In the lab, LiCl (Fm-3m) shows a formation enthalpy of -97.7 kcal/mol (single crystal, 298 K). With DFT (LDA), we obtain for LiCl in F-43m an E_f of -1.99 eV atom⁻¹.

With hybrid DFT (HSE06), we obtain for In4GaAs5 in I-4m2 an E_f of -0.37 eV atom⁻¹.

With r2SCAN+D3(BJ), we obtain for Hf4Se3STe4 in #8 an E_f of -1.30 eV atom⁻¹.

Calculations on ZnAg2SiSe2Te2 in #42 with BEEF-vdW yield an E_f of -0.23 eV atom⁻¹.

Calculations on Al3Zn2LiNi3Sc3 in #44 with PET-OMat-S (machine-learned potential) yield an E_f of -0.48 eV atom⁻¹.

Calculations on Mg4Ca4SiGe3 in #107 with DFT (LDA) (remark: doubtful: it includes the strain energy of another functional's geometry) yield an E_f of -0.60 eV atom⁻¹.

Calculations on RhCa2N2 in #139 with SevenNet-0 (machine-learned potential) yield an E_f of -0.63 eV atom⁻¹.

With DFT (r2SCAN), we obtain for NP-SnPdLa an E_f of -0.98 eV atom⁻¹.

With DFT (PBEsol), we obtain for SnZnAgNaS4 in #82 an E_f of -0.58 eV atom⁻¹.

With DFT (r2SCAN), we obtain for In4Al2P2Sb3As in Pm an E_f of -0.31 eV atom⁻¹.

Calculations on CsCl2 in #139 with DFT (PBEsol) yield an E_f of -1.45 eV atom⁻¹.

With DFT (LDA), we obtain for Co2FeGe2 in #51 (remark: doubtful: it includes the strain energy of another functional's geometry) an E_f of -0.25 eV atom⁻¹.